Calculated properties

G0W0 with spin-orbit coupling run on VSbO4 (Cc) finished: calculated band gap = 2.77 eV
r2SCAN+rVV10 run on Ba(SH)2 (P2_1/m) finished: net magnetic moment = 0.00 μB/atom
DFT (PBEsol) run on LiBO2 (I-42d) finished: net magnetic moment = 0.00 μB/atom
r2SCAN meta-GGA run on half-Heusler LiInSn finished: net magnetic moment = 0.00 μB/atom